Calculated properties

According to PBEsol ΔSCF on r2SCAN+rVV10 geometries, an O atom (bonded to C, and to Hf of the surface) of intact adsorbed CO2 on amorphous HfO2 with 6.7 F per nm² (coverage 0.84 per nm²) (remark: its lab check passed, but had no case like this; one small patch, and a learned potential made the glass; the surface is metastable, as it has a lower form; a bond of the surface opens) has an O 1s BE (vs. E_vac of the adsorbate-free surface, one-point calibration to experiment) of 541.22 eV and a XPS chemical shift of O 1s from the substrate component of 5.44 eV.
At the PBEsol ΔSCF on r2SCAN+rVV10 geometries level, an O atom (in C3H6O; bonded to C, and to Si of the surface) of reacted acetone (turned into C4H9O (with CH3 from the slab, on Si)) on amorphous SiO2 (OSiMe3: 2.1 nm⁻², OH: 2.1 nm⁻²) (surface coverage 0.69 nm⁻²) (remark: its lab check passed, but had no case like this; one small patch, and a learned potential made the glass; the surface is metastable, as it has a lower form; other products may be lower) shows an O 1s BE (vs. E_vac of the adsorbate-free surface, one-point calibration to experiment) of 536.52 eV and a XPS chemical shift of O 1s from the substrate component of -1.02 eV.